DFT results

Crystal	System	Method	Remark	Harmonic vibrational frequency of the band's lowest mode [1/cm]	Harmonic frequency ω of the band's highest-frequency mode [1/cm]	Harmonic infrared absorption frequency for surface-normal polarisation [1/cm]	Harmonic wavenumber for an electric field parallel to the surface [1/cm]
amorphous SiO2 with a surface OH density of 4.1 nm⁻²	band of the antisymmetric deformation of CH3 bonded to N (3 modes per cell) at the reacting site before the step O-H* + (O)2Hf(C5H5)(NMe2)* → (O)3Hf(C5H5)* + HNMe2 (earlier: HfCp(NMe2)3 binds at O-H and loses NMe2 as HNMe2, then the grafted group loses NMe2 as HNMe2 to another O-H), in-plane cell area of 1.5 nm²	r2SCAN+rVV10	such values missed their lab check in r2SCAN+rVV10; one small patch, and a learned potential made the glass	1473	1501	1473	1492